{"formula": "H-saturated 3C-SiC(001) (2×1) surface", "case": "neutral B atom on Si's site, 1.52 nm² simulation cell", "xc": "HSE06-D3(BJ)//r2SCAN+rVV10", "remark": "r2SCAN+rVV10 missed its lab check; a carrier lies partly on the slab's underside; its electronic state is in doubt; may include the trapping of the dopant's carrier", "segregation energy to the first (top) atomic layer from the 9th (negative = energetically favored) [eV]": -1.59, "segregation energy from layer 9 to layer 3 (between dimer rows), negative if favorable [eV]": 0.32, "E_seg from the 9th to the 1st (top) atomic layer with that site's H going to the gas as ½ H₂, negative if favorable [eV]": -1.74}
{"formula": "clean strained-Si (001) surface (2×1, −3.0% in-plane strain)", "case": "neutral Te atom on Si's site, 2.22 nm² simulation cell", "xc": "rev-vdW-DF2//r2SCAN+rVV10", "remark": "r2SCAN+rVV10 missed its lab check; includes a rearrangement of the surface; may include the trapping of the dopant's carrier", "segregation energy to the first (top) atomic layer from the 9th (negative = energetically favored) [eV]": -3.35, "energy change on moving the atom from the ninth to the fourth layer, beneath a dimer row [eV]": -0.97}
{"formula": "clean strained-Si (001) surface (2×1, −3.0% in-plane strain)", "case": "neutral Ga atom on Si's site, 2.22 nm² simulation cell", "xc": "rev-vdW-DF2//r2SCAN+rVV10", "remark": "r2SCAN+rVV10 missed its lab check; may include the trapping of the dopant's carrier", "segregation energy to the first (top) atomic layer from the 9th (negative = energetically favored) [eV]": -0.83, "layer-9-to-layer-2 segregation energy, negative values favour segregation [eV]": -0.31, "segregation energy from layer 9 to layer 3 (between dimer rows), negative if favorable [eV]": -0.25, "segregation energy from layer 9 to layer 3 (beneath a dimer row), negative if favorable [eV]": -0.33, "segregation energy from the ninth to the fourth atomic layer (between the dimer rows), negative if favourable [eV]": -0.16, "energy change on moving the atom from the ninth to the fourth layer, beneath a dimer row [eV]": 0.00}
{"formula": "H-terminated C(001)-2×1 diamond", "case": "neutral Ge atom on C's site, 1.01 nm² simulation cell", "xc": "HSE06-D3(BJ)//r2SCAN+rVV10", "remark": "r2SCAN+rVV10 missed its lab check", "segregation energy to the first (top) atomic layer from the 9th (negative = energetically favored) [eV]": -4.43, "layer-9-to-layer-2 segregation energy, negative values favour segregation [eV]": -2.79, "segregation energy from layer 9 to layer 3 (between dimer rows), negative if favorable [eV]": -2.30, "segregation energy from layer 9 to layer 3 (beneath a dimer row), negative if favorable [eV]": 0.32, "segregation energy from the ninth to the fourth atomic layer (between the dimer rows), negative if favourable [eV]": -1.36, "energy change on moving the atom from the ninth to the fourth layer, beneath a dimer row [eV]": 1.01}